Simulation summary

formula & space group & case & method & remark & result \\
\hline
(100)-oriented ScAgGa surface & No. 71 & 6.7 Å slab & HSE06 & - & density of states within about 0.2 eV of the Fermi level 0.699 states/eV per atom \\
Mn3Ni & P63/mmc & (10-10) surface, 8.5 Å film & vdW-DF2 & - & density of states within about 0.2 eV of the Fermi level 1.012 states/eV per atom \\
(10-10)-oriented HgBi$_2$ surface & No. 164 & 3.9 Å slab & rVV10 & - & density of states within about 0.2 eV of the Fermi level 0.490 states/eV per atom \\
(100)-oriented LaRhGeO surface & No. 129 & 10.3 Å slab & r²SCAN & - & density of states within about 0.2 eV of the Fermi level 0.239 states/eV per atom \\
(10-10)-oriented Fe$_6$Co$_5$Ni surface & No. 164 & 10.3 Å slab & r²SCAN & - & density of states within about 0.2 eV of the Fermi level 0.555 states/eV per atom; spin polarisation near the Fermi level -53.02 % \\
Ir8In & I4/mmm & (100) surface, 8.2 Å film & PBEsol & - & density of states within about 0.2 eV of the Fermi level 1.422 states/eV per atom \\
Ir6NiGa5 & - & (001) film, about 13 Å thick ({110} on the underlying cubic axes), with In for the outermost Ga & r²SCAN & - & density of states within about 0.2 eV of the Fermi level 0.366 states/eV per atom; spin polarisation near the Fermi level -9.19 %; largest spin moment on one atom 1.001 μB \\
(100)-oriented Zr$_2$TiN surface & No. 71 & 8.2 Å slab & LDA & - & density of states within about 0.2 eV of the Fermi level 0.997 states/eV per atom \\
(100)-oriented YZn$_2$Ga$_2$ surface & No. 139 & 6.1 Å slab & vdW-DF3-opt2 & doubtful & density of states within about 0.2 eV of the Fermi level 0.534 states/eV per atom \\
(100)-oriented Ru$_4$NiSi$_5$ surface & No. 12 & 5.9 Å slab & HSE06 & - & density of states within about 0.2 eV of the Fermi level 0.414 states/eV per atom \\
(111)-oriented SrTl$_3$ surface & No. 221 & 16.9 Å slab & PBEsol & doubtful: the cells may differ in a second way, such as a distortion that only some of them made, so their differences needn't come from the stated change & density of states within about 0.2 eV of the Fermi level 0.643 states/eV per atom \\
BaCu$_2$Sb$_2$ & No. 129 & - & MS-B86bl & - & density of states within about 0.2 eV of the Fermi level 0.351 states/eV per atom \\
Ca2LaY & P4mm & - & vdW-DF-cx & - & density of states within about 0.2 eV of the Fermi level 1.319 states/eV per atom; mean Fermi velocity 2.009 10⁵ m/s \\
YGe3 & Cmcm & (110) surface, 3.9 Å film & HSE06 & - & density of states within about 0.2 eV of the Fermi level 0.397 states/eV per atom \\
Cu8P & I4/mmm & - & vdW-DF2 & - & density of states within about 0.2 eV of the Fermi level 0.292 states/eV per atom \\
(110)-oriented B2 ThSe surface & - & 5.1 Å slab & PBEsol & doubtful & density of states within about 0.2 eV of the Fermi level 1.427 states/eV per atom \\